DFT results

Calculations on the monoclinic InTa3O9(10-2) surface (P2_1/m) (terminated by 2 O over 2 O and O) with r2SCAN yield a shift of the outer O atoms toward the vacuum, relative to the slab midplane of -0.09 Å.
Calculations on the F_Se defect in monoclinic YSc2In3Se6 (C2/m) (Wyckoff 4i, x = 0.28, y = 0, z = 0.8, growth conditions giving the defect its lowest formation energy) with r2SCAN+rVV10 with HSE06 band edges yield a defect formation energy with EF halfway between the VBM and CBM of 1.63 eV.
Calculations on Zr on Tb's site in Tb3WO6(BO3) (P63) with HSE06 (remark: further charges may be stable; 4f levels left out) yield a charge-state transition level (0/+) referenced to the VBM of 4.18 eV and a charge-state transition level (0/+) under the CBM of 0.68 eV.
With r2SCAN, we obtain for the monoclinic La5Pt2(100) surface (C2/c) (terminated by La over Pt) a direction-averaged surface stress (tensile positive) of 0.4 N/m.